Simulation summary

| Compound | Space group | System | Functional | Remark | Result |
|---|---|---|---|---|---|
| BaIr4Si4(001) surface | I4/m | 6.1 Å thin film | HSE | - | electronic DOS in a window of about ±0.2 eV centered on the Fermi energy 0.492 states/eV per atom |
| LaMgSn(100) surface | I4/mmm | 9.1 Å thin film | r²SCAN | - | vacuum work function 3.4 eV |
| NiPt3Si4Zr2 | P-4m2 | neutral Ni vacancy defect, 40-atom cell, chemical potentials of the pure elements | SOGGA | doubtful: it includes the strain energy of another functional's geometry | E_form 1.9 eV |
| C4HfTa2W | Cm | - | r²SCAN | - | electronic DOS in a window of about ±0.4 eV centered on the Fermi energy 0.305 states/eV per atom; isotropic shear modulus μ (Hill approximation) 215.9 GPa; VRH-averaged elastic modulus E 529.6 GPa; Poisson's ratio from the Hill-averaged bulk and shear moduli 0.227; longitudinal acoustic velocity (polycrystalline average) 6.529 km/s; v_t (polycrystal) 3.882 km/s |